Within PET-OMAD-S (machine-learned potential), the Nb-Mo compound NbMo (Cmm2, #35) (-1.5% biaxial strain in the (001) plane) is found to have a volume of 16.1 Å³/atom.

C3 Pb1 Si3 Sn1 (P3m1, #156) (-3% uniaxial strain along [11-20]) was studied in rev-vdW-DF2 (remark: doubtful: the cells may differ in a second way, such as a distortion that only some of them made, so their differences needn't come from the stated change), where its volume equals 15.2 Å³/atom.

Within PBEsol, Cs2LiInBr6 (P4/mmm) (P4/mmm order with 67% unlike pairs) is found to have a volume of 32.8 Å³/atom.

Within PET-MAD-S 1.6 (machine-learned potential), the bismuth selenide Bi2Se (P-3m1, #164) is found to have a volume of 31.7 Å³/atom.